First-principles data

formula, symmetry, system, method, remark, surface energy γ [J m⁻²]
BiF3, P-3c1, (0001) surface, r2SCAN meta-GGA, -, 0.41
TbHf2Co9 intermetallic, "R-3m, no. 166", (0001) facet, r2SCAN meta-GGA, -, 2.19
Ge3AsTe6, P21/m, (10-3) surface, r2SCAN+D4, -, 0.21
Ag2CuPTe4(213) surface, "I-4, no. 82", -, r2SCAN+rVV10, -, 0.43
TiTa2B2 (titanium tantalum boride), "P4/mbm, no. 127", (111) facet, r2SCAN meta-GGA, -, 3.29
TlAsO2(210) surface, "Pbcm, no. 57", -, r2SCAN meta-GGA, -, 0.19
Sc5ZrN4 (scandium zirconium nitride), "C2/m, no. 12", (100) facet, r2SCAN+rVV10, -, 1.41
Mg4ScAl3Cr4S16(111) surface, "P2/m, no. 10", -, r2SCAN meta-GGA, may be polar, 0.82